Simulation summary

1. ZrNiSi (I4/mmm), (001) surface, 12.9 Å film: optB86b-vdW work function Φ 3.20 eV
2. NbAs2 (C2/m), Co substituting for As (8-fold site), 1 in 24: DFT-HSE06 substitution energy E_sub 3.60 eV
3. Nb4AlC2 (Cmcm, No. 63), cadmium substitutional on aluminum, 1 in 4: DFT-r2SCAN substitution energy E_sub 1.58 eV
4. ordered CaCuAs0.5Sb0.5 (P-6m2, No. 187): MACE-MPA-0 (machine-learned potential) compression modulus 56 GPa